Calculated properties

formula & symmetry & case & functional & remark & result \\
\hline
AlGaBaTe$_4$ & #125 & potassium atom occupying a barium lattice site & HSE06 & - & transition level above valence band (0/-1) 0.07 eV; transition level below conduction band (0/-1) 1.59 eV \\
La3CuSiSe7 & P63 & Al on Si's site & HSE06 & - & transition level above valence band (0/-1) 0.06 eV; transition level below conduction band (0/-1) 2.21 eV \\
stannite-type SnHgCu$_2$S$_4$ & - & lithium atom occupying a mercury lattice site & HSE06 & - & transition level above valence band (0/-1) 0.03 eV; transition level below conduction band (0/-1) 0.66 eV \\
rock-salt aluminum nitride & - & native nitrogen interstitial & HSE06 & - & transition level above valence band (+1/0) 1.25 eV; transition level below conduction band (+1/0) 4.80 eV; transition level above valence band (0/-1) 1.76 eV; transition level below conduction band (0/-1) 4.29 eV \\
magnesium selenate (MgSeO$_4$) & #62 & sulfur atom occupying an oxygen lattice site, Wyckoff 4c, x = 0.12, y = 0.25, z = 0.79 & r²SCAN with HSE06 band edges & further charges may be stable & transition level above valence band (+1/0) 2.05 eV; transition level below conduction band (+1/0) 3.58 eV \\
Ag$_5$CsTe$_3$ & #136 & interstitial hydrogen & r²SCAN+rVV10 with HSE06 band edges & - & transition level above valence band (+1/0) 0.51 eV; transition level below conduction band (+1/0) 0.01 eV \\
corundum (alumina) & - & zirconium atom occupying an aluminum lattice site neighboring a carbon atom occupying an oxygen lattice site & r²SCAN & C_O–Zr_Al(+5) may not be converged; C_O–Zr_Al(+4) may not be converged; the host may rearrange around C_O–Zr_Al(+4); the host may rearrange around C_O–Zr_Al(+5) & transition level above valence band (+5/+4) 0.19 eV \\
GaIr$_2$Nb$_2$Sb & #122 & missing iridium atom & r²SCAN with HSE06 band edges & - & transition level above valence band (+1/0) 0.97 eV; transition level below conduction band (+1/0) 0.01 eV \\
1:2 ordered perovskite barium magnesium tantalate & - & fluorine atom occupying an oxygen lattice site, lattice site 6i, frac. coords [0.17, 0.83, 0.68] & r²SCAN with HSE06 band edges & further charges may be stable & transition level above valence band (+1/0) 4.36 eV; transition level below conduction band (+1/0) 0.50 eV \\
Bi$_2$Te$_4$O$_{11}$ & #14 & iron atom occupying a tellurium lattice site, 4e Wyckoff site, (x, y, z) = (0.04, 0.16, 0.25) & HSE06 & further charges may be stable & transition level above valence band (-1/-2) 2.09 eV; transition level below conduction band (-1/-2) 1.98 eV \\
Ga2TeSe4 & I4/m & O on Se's site & r²SCAN+rVV10 with HSE06 band edges & further charges may be stable & transition level above valence band (+1/0) 0.01 eV; transition level below conduction band (+1/0) 2.19 eV; transition level above valence band (0/-2) 2.00 eV; transition level below conduction band (0/-2) 0.20 eV \\
CdI2-type zirconium diselenide & - & bromine atom occupying a selenium lattice site & r²SCAN+rVV10 with HSE06 band edges & further charges may be stable & transition level above valence band (+1/0) 0.96 eV; transition level below conduction band (+1/0) 0.01 eV \\